| Formula | Symmetry | Case | Method | Remark | Result |
|---|---|---|---|---|---|
| BaTi2F10 | C2/c, no. 15 | Ho substitutional on Ba | r2SCAN with HSE06 band edges | further charges may be stable | ZPL (h⁺ capture at q = 0) 4.47 eV; relaxation energy E_rel (hole capture, initial charge 0) 1.33 eV; mean phonon energy Eph for capture of a hole by the 0 charge state 65 meV; lower bound on the electron–phonon coupling strength (Huang–Rhys S) for hole capture at defect charge 0 20.3; classical NMP hole-capture barrier (initial charge state 0) 1.86 eV; PL peak position for radiative hole capture by the 0 charge state 3.14 eV |
| Li5TaO5 | C2/m, no. 12 | missing Li atom, 2a site at (0, 0, 0) | r2SCAN with HSE06 band edges | - | E_ZPL (electron capture, initial charge 0) 3.93 eV; Franck–Condon shift for electron capture at charge 0 1.45 eV; mean phonon energy ħω for electron capture at q = 0 63 meV; lower bound on the Huang–Rhys factor S for electron capture in charge state 0 23.0; classical barrier for nonradiative electron capture in the 0 charge state 1.07 eV; PL band maximum ħω_max for radiative capture of a CBM electron in charge state 0 2.48 eV |
| ordered PbZr0.75Ti0.25O3 | P1, no. 1 | N substitutional on O, 1a site at (0.03, 0.38, 0.02) | r2SCAN with HSE06 band edges | further charges may be stable | E_ZPL (electron capture, initial charge 0) 2.89 eV; Franck–Condon shift for electron capture at charge 0 0.87 eV; mean phonon energy ħω for electron capture at q = 0 50 meV; classical barrier for nonradiative electron capture in the 0 charge state 1.16 eV; PL band maximum ħω_max for radiative capture of a CBM electron in charge state 0 2.01 eV; emission bandwidth at 300 K for electron capture by a center of charge 0 0.57 eV |
| Y(CN2)F | P2_1/m, no. 11 | S substitutional on F | r2SCAN with HSE06 band edges | - | E_ZPL (electron capture, initial charge 0) 2.81 eV; Franck–Condon shift for electron capture at charge 0 1.21 eV; mean phonon energy ħω for electron capture at q = 0 72 meV; lower bound on the Huang–Rhys factor S for electron capture in charge state 0 16.7; classical barrier for nonradiative electron capture in the 0 charge state 0.53 eV; PL band maximum ħω_max for radiative capture of a CBM electron in charge state 0 1.60 eV |